First-principles data

- BiFe2O6Ti (R3), (11-20) biaxial strain, ε∥ = -3%, ε⊥ = 0: CHGNet 0.3.0 (machine-learned potential) strain energy 17.42 meV/atom, average in-plane normal stress (+ tensile, − compressive) -7.816 GPa
- cubic AlLaO3 (Pm-3m), uniaxial [001] strain of +2%: WC strain energy 3.662 meV/atom, σ_uniaxial (tensile > 0) 5.414 GPa
- AlAsGaSb (R3m), (0001)-plane biaxial strain: +3%: PET-MAD-S 1.6 (machine-learned potential) strain energy 18.27 meV/atom, average in-plane normal stress (+ tensile, − compressive) 3.623 GPa
- Cu2Mg (I4/mmm), uniaxial [100] strain of +1.5%: PBE+D3(BJ) (remark: doubtful) strain energy -0.477 meV/atom
- PdCoSe2 (R-3m), -2.4% biaxial strain in the (0001) plane: PET-OMat-S (machine-learned potential) strain energy 7.126 meV/atom, average in-plane normal stress (+ tensile, − compressive) -2.904 GPa
- Al6Co2RhRu3 (Cm), (001)-plane biaxial strain: -1.2%: PET-OMat-S (machine-learned potential) strain energy 4.651 meV/atom, average in-plane normal stress (+ tensile, − compressive) -4.926 GPa
- CoPd (P-3m1), (0001)-plane biaxial strain: -2%: MEAM (force field) (remark: not the ground state) strain energy 12.55 meV/atom, average in-plane normal stress (+ tensile, − compressive) -8.142 GPa
- Sb2SSeI2 (Pmn21), +1.2% uniaxial strain along [010]: PBE+D3(BJ) strain energy 0.377 meV/atom, σ_uniaxial (tensile > 0) 0.354 GPa
- rutile O2Ti (P4_2/mnm), (001)-plane biaxial strain: -1%: LDA strain energy 2.560 meV/atom, average in-plane normal stress (+ tensile, − compressive) -4.176 GPa
- Cd2ZnTe3 (Cm), +0.5% uniaxial strain along [001]: Stillinger-Weber (force field) strain energy 0.134 meV/atom, σ_uniaxial (tensile > 0) 0.270 GPa
- K2ClBr (R-3m), +1.5% uniaxial strain along [11-20]: vdW-DF-cx strain energy 0.387 meV/atom, σ_uniaxial (tensile > 0) 0.243 GPa
- Cd3Se2Te2Zn (Cm), -3% [001] uniaxial strain, lateral dimensions fixed: r²SCAN (remark: doubtful) strain energy 7.096 meV/atom
- O1-NiO2 (P-3m1), +1% biaxial strain in the (0001) plane, other dimensions held: PBE+D3(BJ) strain energy 2.175 meV/atom, average in-plane normal stress (+ tensile, − compressive) 3.855 GPa
- MoS4W, sheet, uniaxial strain of +6% in the sheet plane, transverse to the shortest primitive vector, no Poisson relaxation: PET-OMat-S (machine-learned potential) strain energy 37.78 meV/atom, 2D uniaxial stress σ (positive in tension) 6.623 N/m
- cubic InP (F-43m), (001)-plane biaxial strain: -1%: LDA strain energy 1.495 meV/atom, average in-plane normal stress (+ tensile, − compressive) -0.971 GPa
- 2H-MoTe2, (0001)-plane biaxial strain: +3%: LDA strain energy 21.77 meV/atom, average in-plane normal stress (+ tensile, − compressive) 4.502 GPa
- Al2S3 (Cc), (001)-plane biaxial strain: -3%: MACE-MPA-0+D3(BJ) (machine-learned potential) strain energy 13.79 meV/atom, average in-plane normal stress (+ tensile, − compressive) -3.687 GPa
- Mo7W (P2/m), +2.4% shear deformation between [001] and [010]: PET-OMat-S (machine-learned potential) strain energy 3.063 meV/atom, shear stress σs 2.571 GPa
- Si11Sn (P-4m2), (001) biaxial strain, ε∥ = +3%, ε⊥ = 0: GFN1-xTB (tight binding) strain energy 20.47 meV/atom, average in-plane normal stress (+ tensile, − compressive) 4.334 GPa
- Cd5ZnS6 (P3m1), +1% biaxial strain in the (0001) plane, other dimensions held: PBE strain energy 1.788 meV/atom, average in-plane normal stress (+ tensile, − compressive) 1.145 GPa
- Al2C2Hf3Ti (P-3m1), (0001)-plane biaxial strain: +1.5%: r²SCAN (remark: doubtful) strain energy 7.553 meV/atom
- Ga2AlAs3 (P3m1), +2.4% biaxial strain in the (0001) plane: GFN1-xTB (tight binding) strain energy 10.03 meV/atom, average in-plane normal stress (+ tensile, − compressive) 2.740 GPa
- Ru2FeNi (C2/m), +1.2% biaxial strain in the (001) plane: MACE-MPA-0 (machine-learned potential) strain energy 3.670 meV/atom, average in-plane normal stress (+ tensile, − compressive) 3.775 GPa
- CoFe6Pd (Amm2), +2.25% shear deformation between [100] and [010]: MACE-MPA-0 (machine-learned potential) strain energy 2.379 meV/atom, shear stress σs 2.741 GPa